Calculated properties

Formula & Case & Theory & Remark & Common logarithm of the net per-site reaction rate in s⁻¹ at 150 °C, competition from other reactions ignored & Common logarithm of the net per-site reaction rate in s⁻¹ at 250 °C, competition from other reactions ignored & Common logarithm of the net per-site reaction rate in s⁻¹ at 350 °C, competition from other reactions ignored \\
\hline
amorphous SiO2 with 4.1 OH per nm² & reaction O-H* + TiCl4 → O-TiCl3* + HCl at a full inhibitor layer of acetic acid (bound by AcOH + OH* → C2H3O2* + H2O; 3.4 per nm²), 1.45 nm² cell, gas at 10 Pa & transition-state theory on r2SCAN+rVV10 & not checked against measurements; one patch of a glass that a learned potential made; the slab has a lower form; with estimated vibrations & -6.7 & -5.6 & -4.8 \\